DFT results

compound; space group; case; theory; result
Sc4HfN5; R-3m, rhombohedral; start: r²SCAN; G₀W₀@r²SCAN; "lifetime of electrons at 2 eV by G0W0 5.9 fs; inelastic mean free path of electrons at 2 eV by G0W0 4.5 nm; inelastic mean free path of electrons at 5 eV by G0W0 0.8 nm"
ScTiN2; R-3m; -; G₀W₀@r²SCAN; "lifetime of electrons at 2 eV by G0W0 2.5 fs; inelastic mean free path of electrons at 2 eV by G0W0 0.6 nm; inelastic mean free path of electrons at 5 eV by G0W0 0.5 nm; lifetime of holes at 2 eV by G0W0 7.1 fs; inelastic mean free path of holes at 2 eV by G0W0 4.2 nm"
ZrTe2; P-3m1, trigonal; -; G₀W₀@r²SCAN; "lifetime of electrons at 2 eV by G0W0 4.4 fs; inelastic mean free path of electrons at 2 eV by G0W0 1.7 nm; inelastic mean free path of electrons at 5 eV by G0W0 1.5 nm; lifetime of holes at 2 eV by G0W0 7.3 fs; inelastic mean free path of holes at 2 eV by G0W0 3.05 nm"
Y2Ir2In; Immm, orthorhombic; -; G₀W₀@r²SCAN; "lifetime of electrons at 2 eV by G0W0 5.2 fs; inelastic mean free path of electrons at 2 eV by G0W0 2.0 nm; inelastic mean free path of electrons at 5 eV by G0W0 0.5 nm; lifetime of holes at 2 eV by G0W0 5.8 fs; inelastic mean free path of holes at 2 eV by G0W0 1.5 nm"
TaCo5; Cmmm, orthorhombic; -; G₀W₀@r²SCAN; "lifetime of electrons at 2 eV by G0W0 3.9 fs; inelastic mean free path of electrons at 2 eV by G0W0 1.0 nm; inelastic mean free path of electrons at 5 eV by G0W0 1.0 nm; lifetime of holes at 2 eV by G0W0 4.3 fs; inelastic mean free path of holes at 2 eV by G0W0 0.8 nm"
L12 TiRh3; -; -; G₀W₀@r²SCAN; "lifetime of electrons at 2 eV by G0W0 11.7 fs; inelastic mean free path of electrons at 2 eV by G0W0 3.2 nm; inelastic mean free path of electrons at 5 eV by G0W0 1.1 nm; lifetime of holes at 2 eV by G0W0 4.3 fs; inelastic mean free path of holes at 2 eV by G0W0 1.3 nm"
Sc3MgCu4; R-3m, rhombohedral; -; G₀W₀@r²SCAN; "lifetime of electrons at 2 eV by G0W0 4.7 fs; inelastic mean free path of electrons at 2 eV by G0W0 0.98 nm; inelastic mean free path of electrons at 5 eV by G0W0 0.3 nm; lifetime of holes at 2 eV by G0W0 5.0 fs; inelastic mean free path of holes at 2 eV by G0W0 2.4 nm"
Y5Si2Sb2; Cmce, orthorhombic; -; G₀W₀@r²SCAN; "lifetime of electrons at 2 eV by G0W0 4.3 fs; inelastic mean free path of electrons at 2 eV by G0W0 1.3 nm; inelastic mean free path of electrons at 5 eV by G0W0 0.3 nm; lifetime of holes at 2 eV by G0W0 7.2 fs; inelastic mean free path of holes at 2 eV by G0W0 1.1 nm"
Pt2Mo-type MoNi2; -; -; G₀W₀@r²SCAN; "lifetime of electrons at 2 eV by G0W0 5.9 fs; inelastic mean free path of electrons at 2 eV by G0W0 3.0 nm; inelastic mean free path of electrons at 5 eV by G0W0 1.7 nm; lifetime of holes at 2 eV by G0W0 4.5 fs; inelastic mean free path of holes at 2 eV by G0W0 1.0 nm"
OsAl3; P6_3/mmc, hexagonal; -; G₀W₀@r²SCAN; "lifetime of electrons at 2 eV by G0W0 11.0 fs; inelastic mean free path of electrons at 2 eV by G0W0 5.7 nm; inelastic mean free path of electrons at 5 eV by G0W0 1.7 nm; lifetime of holes at 2 eV by G0W0 5.7 fs; inelastic mean free path of holes at 2 eV by G0W0 2.0 nm"
Cu3Sb; Fm-3m; -; G₀W₀@r²SCAN; "lifetime of electrons at 2 eV by G0W0 12.4 fs; inelastic mean free path of electrons at 2 eV by G0W0 13.5 nm; inelastic mean free path of electrons at 5 eV by G0W0 3.5 nm; lifetime of holes at 2 eV by G0W0 16.2 fs; inelastic mean free path of holes at 2 eV by G0W0 10.0 nm"
Rh3In2S2; R-3m, rhombohedral; -; G₀W₀@r²SCAN; "lifetime of electrons at 2 eV by G0W0 5.1 fs; inelastic mean free path of electrons at 2 eV by G0W0 2.3 nm; inelastic mean free path of electrons at 5 eV by G0W0 1.3 nm; lifetime of holes at 2 eV by G0W0 3.0 fs; inelastic mean free path of holes at 2 eV by G0W0 0.68 nm"
Li2CuIn; F-43m, cubic; -; G₀W₀@r²SCAN; "lifetime of electrons at 2 eV by G0W0 4.7 fs; inelastic mean free path of electrons at 2 eV by G0W0 4.9 nm; inelastic mean free path of electrons at 5 eV by G0W0 2.41 nm; lifetime of holes at 2 eV by G0W0 7.5 fs; inelastic mean free path of holes at 2 eV by G0W0 3.6 nm"
Cs3Hg6Tl; R-3m, rhombohedral; -; G₀W₀@r²SCAN; "lifetime of electrons at 2 eV by G0W0 2.65 fs; inelastic mean free path of electrons at 2 eV by G0W0 1.2 nm; inelastic mean free path of electrons at 5 eV by G0W0 0.5 nm; lifetime of holes at 2 eV by G0W0 4.7 fs; inelastic mean free path of holes at 2 eV by G0W0 2.5 nm"
In3Se2; R-3m; -; G₀W₀@r²SCAN; "lifetime of electrons at 2 eV by G0W0 14.0 fs; inelastic mean free path of electrons at 2 eV by G0W0 9.5 nm; inelastic mean free path of electrons at 5 eV by G0W0 1.6 nm; lifetime of holes at 2 eV by G0W0 9.3 fs; inelastic mean free path of holes at 2 eV by G0W0 4.4 nm"
Ti3GaC2; P63/mmc; -; G₀W₀@r²SCAN; "lifetime of electrons at 2 eV by G0W0 8.5 fs; inelastic mean free path of electrons at 2 eV by G0W0 2.5 nm; inelastic mean free path of electrons at 5 eV by G0W0 0.5 nm; lifetime of holes at 2 eV by G0W0 10.4 fs; inelastic mean free path of holes at 2 eV by G0W0 3.5 nm"
LaZrPd6; P4/mmm, tetragonal; -; G₀W₀@r²SCAN; "lifetime of electrons at 2 eV by G0W0 18.3 fs; inelastic mean free path of electrons at 2 eV by G0W0 3.9 nm; inelastic mean free path of electrons at 5 eV by G0W0 1.4 nm; lifetime of holes at 2 eV by G0W0 20.8 fs; inelastic mean free path of holes at 2 eV by G0W0 5.2 nm"
Zr4CN; C2/m, monoclinic; start: r²SCAN; G₀W₀@r²SCAN; "lifetime of electrons at 2 eV by G0W0 4.8 fs; inelastic mean free path of electrons at 2 eV by G0W0 2.4 nm; lifetime of holes at 2 eV by G0W0 2.3 fs; inelastic mean free path of holes at 2 eV by G0W0 0.6 nm; inelastic mean free path of electrons at 5 eV by G0W0 0.5 nm"
Ta4Nb2C5; C2/m, monoclinic; -; G₀W₀@r²SCAN; "lifetime of electrons at 2 eV by G0W0 9.4 fs; inelastic mean free path of electrons at 2 eV by G0W0 3.6 nm; inelastic mean free path of electrons at 5 eV by G0W0 0.7 nm; lifetime of holes at 2 eV by G0W0 11.4 fs; inelastic mean free path of holes at 2 eV by G0W0 5.3 nm"
Pd4Cu3Al2; P-3m1; -; G₀W₀@r²SCAN; "lifetime of electrons at 2 eV by G0W0 10.3 fs; inelastic mean free path of electrons at 2 eV by G0W0 12.6 nm; inelastic mean free path of electrons at 5 eV by G0W0 2.19 nm; lifetime of holes at 2 eV by G0W0 18.9 fs; inelastic mean free path of holes at 2 eV by G0W0 1.7 nm"
C14 VBe2; -; -; G₀W₀@r²SCAN; "lifetime of electrons at 2 eV by G0W0 4.5 fs; inelastic mean free path of electrons at 2 eV by G0W0 1.1 nm; inelastic mean free path of electrons at 5 eV by G0W0 0.4 nm; lifetime of holes at 2 eV by G0W0 3.3 fs; inelastic mean free path of holes at 2 eV by G0W0 1.0 nm"
Ba4AlSi3; Amm2, orthorhombic; start: r²SCAN; G₀W₀@r²SCAN; "lifetime of electrons at 2 eV by G0W0 3.9 fs; inelastic mean free path of electrons at 2 eV by G0W0 1.6 nm; lifetime of holes at 2 eV by G0W0 3.2 fs; inelastic mean free path of holes at 2 eV by G0W0 0.7 nm; inelastic mean free path of electrons at 5 eV by G0W0 0.5 nm"
Nb4As3; Cmcm, orthorhombic; -; G₀W₀@r²SCAN; "lifetime of electrons at 2 eV by G0W0 6.0 fs; inelastic mean free path of electrons at 2 eV by G0W0 1.2 nm; inelastic mean free path of electrons at 5 eV by G0W0 0.38 nm; lifetime of holes at 2 eV by G0W0 8.3 fs; inelastic mean free path of holes at 2 eV by G0W0 1.5 nm"
ScHf; P-6m2, hexagonal; -; G₀W₀@r²SCAN; "lifetime of electrons at 2 eV by G0W0 4.06 fs; inelastic mean free path of electrons at 2 eV by G0W0 1.1 nm; inelastic mean free path of electrons at 5 eV by G0W0 0.3 nm; lifetime of holes at 2 eV by G0W0 1.9 fs; inelastic mean free path of holes at 2 eV by G0W0 0.9 nm"
Sc2RhCu; Pmma, orthorhombic; -; G₀W₀@r²SCAN; "lifetime of electrons at 2 eV by G0W0 6.1 fs; inelastic mean free path of electrons at 2 eV by G0W0 1.4 nm; inelastic mean free path of electrons at 5 eV by G0W0 0.4 nm; lifetime of holes at 2 eV by G0W0 8.8 fs; inelastic mean free path of holes at 2 eV by G0W0 2.6 nm"
YHf3N4; P63/mmc; -; G₀W₀@r²SCAN; "lifetime of electrons at 2 eV by G0W0 6.6 fs; inelastic mean free path of electrons at 2 eV by G0W0 4.1 nm; inelastic mean free path of electrons at 5 eV by G0W0 0.8 nm; lifetime of holes at 2 eV by G0W0 4.5 fs; inelastic mean free path of holes at 2 eV by G0W0 3.22 nm"
Ca2Cu6P5; I4/mmm, tetragonal; -; G₀W₀@r²SCAN; "lifetime of electrons at 2 eV by G0W0 13.8 fs; inelastic mean free path of electrons at 2 eV by G0W0 5.9 nm; inelastic mean free path of electrons at 5 eV by G0W0 1.7 nm; lifetime of holes at 2 eV by G0W0 9.2 fs; inelastic mean free path of holes at 2 eV by G0W0 2.7 nm"
ZrInSn; Cmcm, orthorhombic; -; G₀W₀@r²SCAN; "lifetime of electrons at 2 eV by G0W0 9.3 fs; inelastic mean free path of electrons at 2 eV by G0W0 3.3 nm; inelastic mean free path of electrons at 5 eV by G0W0 1.2 nm; lifetime of holes at 2 eV by G0W0 7.6 fs; inelastic mean free path of holes at 2 eV by G0W0 4.1 nm"
ZrGe; Pnma, orthorhombic; -; G₀W₀@r²SCAN; "lifetime of electrons at 2 eV by G0W0 10.8 fs; inelastic mean free path of electrons at 2 eV by G0W0 4.9 nm; inelastic mean free path of electrons at 5 eV by G0W0 0.7 nm; lifetime of holes at 2 eV by G0W0 11.1 fs; inelastic mean free path of holes at 2 eV by G0W0 3.4 nm"
Ni2In3; P-3m1, trigonal; -; G₀W₀@r²SCAN; "lifetime of electrons at 2 eV by G0W0 11.2 fs; inelastic mean free path of electrons at 2 eV by G0W0 10.8 nm; inelastic mean free path of electrons at 5 eV by G0W0 3.9 nm; lifetime of holes at 2 eV by G0W0 5.2 fs; inelastic mean free path of holes at 2 eV by G0W0 0.6 nm"
ScNiGa2; Cmcm, orthorhombic; -; G₀W₀@r²SCAN; "lifetime of electrons at 2 eV by G0W0 6.7 fs; inelastic mean free path of electrons at 2 eV by G0W0 1.57 nm; inelastic mean free path of electrons at 5 eV by G0W0 0.6 nm; lifetime of holes at 2 eV by G0W0 6.8 fs; inelastic mean free path of holes at 2 eV by G0W0 0.8 nm"
SrCoGa4; Pmma; -; G₀W₀@r²SCAN; "lifetime of electrons at 2 eV by G0W0 10.4 fs; inelastic mean free path of electrons at 2 eV by G0W0 5.2 nm; inelastic mean free path of electrons at 5 eV by G0W0 1.28 nm; lifetime of holes at 2 eV by G0W0 4.1 fs; inelastic mean free path of holes at 2 eV by G0W0 0.8 nm"